DFT results

Crystal & Symmetry & Theory & Result \\
\hline
orthorhombic AcOsH$_5$ & Cmcm, No. 63 & r²SCAN & volume 10.8 Å³/atom \\
CaUTaO6 & P-31c & r²SCAN+U & net moment 0.11 μB/atom \\
tetragonal CeNiAsO & P4/nmm, No. 129 & r²SCAN & field gradient Vzz (Ni) 1.53 ×10²¹ V/m²; field gradient's asymmetry (Ni) 0.00; quadrupole coupling size (Ni) 6.00 MHz; highest NQR line (Ni) 3.00 MHz; field gradient Vzz (As) 1.42 ×10²¹ V/m²; field gradient's asymmetry (As) 0.29 \\
orthorhombic BaPb & Cmcm, No. 63 & r²SCAN & colour CIELAB (L*) 74; colour CIELAB (a*) -2; colour CIELAB (b*) -5; colour CIELAB (C*) 6 \\
Zn2Mn(PO4)2 & P-1 & r²SCAN+U & energy of formation -2.28 eV/atom \\
PuIF & P4/nmm & r²SCAN+rVV10 & energy of formation -2.54 eV/atom \\
Sc8As3PSe3 & R-3m & r²SCAN & wavelength (dip in reflectance) 610 nm; reflectance (dip in reflectance) 21 % \\
rhombohedral Li$_4$PmTm$_3$Se$_8$ & R$\bar{3}$m, No. 166 & r²SCAN & energy of formation -1.95 eV/atom \\